DFT results

HSE06 predicts that Ru_Zr in baddeleyite (ZrO₂) (charge -3, spin 1/2, about C1 symmetry, nucleus: Zr with 7 O at 2.12 to 2.30 Å and 1 Ru at 2.68 Å, 2.68 Å from the atom with the most spin) (remark: hardly checked against measurements for such a metal; this charge is never the stable one; the isotropic part is numerically unsure by about 3 MHz; the isotropic part lacks core polarization) has an isotropic hyperfine parameter a for zirconium-91 of 0.80 MHz.